Calculated properties

Within LAK on r²SCAN geometries, an In atom (neighbours O at 2.09, 2.18, 2.20, 2.20 and 2.22 Å; nearest metal Zn at 3.05 Å; 4.85 Å from the defect) at an O vacancy (charge +1; the missing O was bonded to 2 In and 2 Zn; nearest metals Zn at 1.8 Å, Zn at 1.9 Å, In at 2.2 Å, In at 2.6 Å and Ga at 3.3 Å) in amorphous In-Ga-Zn oxide (In:Ga:Zn = 2:1:2) (remark: a learned potential made the glass; it may ionize in a larger cell; this form is never the stable one in HSE06) is found to have an integrated s spin density within the atom's PAW sphere of 0.002 electrons, a l = 1 projected spin population in the atom's PAW augmentation sphere of 0.000 electrons and an atomic d spin population ρd within the PAW radius of 0.000 electrons.
Within harmonic transition-state theory on r²SCAN+rVV10//rev-vdW-DF2, the reaction RhO2* → RhO* + O* on Rh(211) (remark: the same calculation in rev-vdW-DF2 missed its lab check on barriers; the slab's lower magnetic state isn't used) is found to have a log10 kf(200 °C) in s⁻¹ of 9.8, a log10 kf(300 °C) in s⁻¹ of 10.3, a log10 kf(400 °C) in s⁻¹ of 10.7 and a log10 of the reverse rate constant in s⁻¹ at 300 °C, per site at unit coverages of 8.1.
Within r²SCAN, an O atom (bonded to 1 In, 2 Ga and 1 Zn; 3.48 Å from the defect) at interstitial H (charge +1; as a hydroxyl; nearest metals Ga at 2.4 Å, Zn at 2.5 Å, In at 2.9 Å, Zn at 2.9 Å and Zn at 3.0 Å) in reduced-density amorphous InGaZnO4 (ρ = 5.24 g cm⁻³) (remark: such values missed their lab check; a learned potential made the glass; includes a lasting rearrangement of the glass) is found to have an oxygen-17 quadrupolar coupling C_Q of 2.68 MHz and an electric field gradient asymmetry parameter of 0.40.
Within HSE06-D3(BJ)//r²SCAN+rVV10, the etch step (*Si)SiF3 + HF(g) → *SiH + SiF4(g) (HF breaking the last Si-Si back bond; once the site has reacted with 2 F2) on F-terminated Si(100)-(2×1), one F per dimer atom (periodic surface cell, 1.18 nm² in area) (remark: r2SCAN+rVV10 missed its lab check on barriers) is found to have an activation energy from the adsorbed state of 1.62 eV, a transition-state energy vs. reactants at infinite separation of 1.43 eV, an activation energy of the reverse reaction, measured from the adsorbed products of 3.21 eV and a largest cumulative energy rise from any state to a later one on the reaction and desorption pathway of 1.62 eV.
the reactant complex of the gas-phase abstraction HfI4 + SiH3 → HfI3 + SiH3I (doublet) was studied in PBE0-D3(BJ)//ωB97X-D3(BJ) (remark: not checked against measurements; strong spin-orbit coupling is left out), where its relative enthalpy at 298 K (vs. separated reactants) equals -46.8 kJ mol⁻¹.
Within PBE0-D3(BJ)//ωB97X-D3(BJ), the gas-phase dissociative ionization e⁻ + GaH(OMe)2 → GaH(OMe) + OCH3⁺ (rearranged) + 2 e⁻ (remark: not checked against measurements) is found to have a thermodynamic threshold energy at 0 K of 10.99 eV.
V3B4 (space group Immm, #71) (monocrystalline with (110) top facet, current flow along [1-10], zero surface specularity) was studied in r²SCAN + a Boltzmann size-effect model (remark: not checked against measurements; its bulk resistivity comes from a calculation that missed its lab check), where its square-wire resistivity at 295 K and 5 nm linewidth equals 24.7 μΩ-cm, its square-wire resistivity at 295 K and 10 nm linewidth equals 17.2 μΩ-cm and its square-wire resistivity at 295 K and 20 nm linewidth equals 13.4 μΩ-cm.
The reaction MoF6 → MoF5* + F* on 0.25 ML O(hcp)/Ru(0001) in the (2×2) phase (A = 1.01 nm², P = 10 Pa) was studied in transition-state theory on optB88-vdW//r²SCAN+rVV10 (remark: r2SCAN+rVV10 missed its lab check on sticking probabilities; a structure isn't fully relaxed), where its common logarithm of the rate coefficient for the reverse process (per second) at 250 °C equals 3.2.